[HSE06 on r2SCAN geometries] amorphous InGaZnO4 of low density (5.53 g/cm³), In atom (bonded to 6 O; to 5 O without the defect; 3.28 Å from the defect) at interstitial H (charge +1; as a hydroxyl; nearest metals Ga at 2.3 Å, In at 2.8 Å, In at 2.9 Å, In at 3.2 Å and In at 3.3 Å) (remark: such values missed their lab check, which had only other elements; a learned potential made the glass): ¹¹⁵In NQCC (C_Q) = 352 MHz